Computed values

cubic MnGa2O4 (Fd-3m) (temperature: 300) was studied in Boltzmann equation in r2SCAN+U (remark: without scattering by spins), where its average lattice thermal conductivity at 300 K (r2SCAN+U) equals 16.14 W/mK, its lattice thermal conductivity along the least conductive direction at 300 K (BTE, r2SCAN+U) equals 16.14 W/mK and its κL,max/κL,min at 300 K from the r²SCAN+U phonon BTE equals 1.00.
Within Boltzmann equation in r2SCAN+U, LaBiMn4O12 (P-31m) (temperature: 300) (remark: without scattering by spins) is found to have an average lattice thermal conductivity at 300 K (r2SCAN+U) of 8.28 W/mK, a lattice thermal conductivity along the least conductive direction at 300 K (BTE, r2SCAN+U) of 4.86 W/mK and a κL,max/κL,min at 300 K from the r²SCAN+U phonon BTE of 2.05.